[transition-state theory on rev-vdW-DF2//r²SCAN+rVV10] Si(100) 2×1 with both atoms of every dimer bearing one H, etch step (*Si)2(*SiH)SiF + H2O(g) → (*Si)2SiF(OH) + *SiH2 (H2O breaking the Si-Si dimer bond), surface area of 1.18 nm² per cell (remark: r2SCAN+rVV10 missed its lab check on barriers): common logarithm of the reaction frequency per free site in s⁻¹ at 25 °C, gas supplied at 1 Torr = -11.6, common logarithm of the reaction frequency per free site in s⁻¹ at 250 °C, gas supplied at 1 Torr = -5.6, common logarithm of the reaction frequency per free site in s⁻¹ at 600 °C, gas supplied at 1 Torr = -2.3, log10 of the rate constant (s⁻¹) from the adsorbed state at 25 °C = -5.2, log10 of the rate constant (s⁻¹) from the adsorbed state at 250 °C = 1.9